Calculated properties

We ran RPBE with the computational hydrogen electrode on the Rh(111) surface under −2% strain and found that its overpotential for ORR is 1.09 V.

We ran RPBE with the computational hydrogen electrode on Pt3Au on Rh-covered Pd(111) and found that its overpotential for ORR is 0.515 V and its HER overpotential η_HER is 0.08 V.

When the (111) surface of iridium is calculated with RPBE with the computational hydrogen electrode, the overpotential for ORR is 0.837 V.